crystal & space group & case & functional & remark & result \\
\hline
Ta2Fe3Ni & R-3m, no. 166 & - & hybrid DFT (HSE06) & doubtful & E_form 0.02 eV atom⁻¹ \\
Na2PtS2 & Immm, no. 71 & - & PET-OMAD-S (machine-learned potential) & - & E_form -0.87 eV atom⁻¹ \\
MgPd2Zn3 & P6/mmm, no. 191 & - & vdW-DF-C09 & - & E_form -0.41 eV atom⁻¹ \\
MgVO3 & Cmcm & - & revTPSS & - & maximum atom-resolved spin moment 0.975 μ_B \\
Sn2PbSi5 & P-42m, no. 111 & uniaxially strained by -2.25% along [001] & hybrid DFT (HSE06) & - & computed Eg^dir 0.334 eV; strain-induced change in total energy 3.429 meV per atom; uniaxial normal stress (compression negative) -1.856 GPa \\
TiIrRuSn & I-4m2, no. 119 & - & SevenNet-0 (machine-learned potential) & doubtful: it relaxed to a cell whose proportions differ from the given one's by over 8%; without LO-TO splitting & ω_max(Γ) 171 1/cm \\
WC-type MoP & - & uniaxially strained by +0.8% along [1-100] & DFT (r2SCAN) & - & ⟨ε⊥⟩ -0.189 % \\
Mo3RuCN & C2 & - & SOGGA & - & mean atomic volume 11.7 Å3/atom \\
RbNaMg2P2 & P4mm, no. 99 & - & DFT-PBEsol & - & harmonic mean of the directional hole effective masses 0.700 m_0; shear modulus (VRH average) 15.95 GPa; Young's modulus E in the Hill approximation 39.46 GPa; second-order elastic constant C11 78.15 GPa; second-order elastic constant C12 6.82 GPa \\
elpasolite K2LiAlH6 & - & (001) biaxial strain, ε = +0.8% & DFT-PBEsol & - & strain-induced change in total energy 0.276 meV per atom; average in-plane normal stress (+ tensile, − compressive) 0.475 GPa \\
Sr2Ag3AuAl6 & P-6m2 & - & hybrid DFT (HSE06) & - & K0 73 GPa \\
Fr2Li3I4Br & C2/m & - & SOGGA & - & mean atomic volume 35.9 Å3/atom \\
AgAuCu2Sn8 & I4/mmm & - & DFT (r2SCAN) & - & density of electronic states g(E) within roughly 0.4 eV on either side of the Fermi level 0.420 states/eV per atom \\
NaAlSe2 & C2 & +1.2% uniaxial strain along [010] & DFT-PBEsol & - & computed Eg^dir 2.795 eV \\
Al5C3N & P6_3mc, no. 186 & (0001) biaxial strain, ε = -2% & DFT (r2SCAN) & - & static k value 13.2 \\
Cu3In & Pm-3m, no. 221 & - & DFT (r2SCAN) & - & E_form 0.02 eV atom⁻¹ \\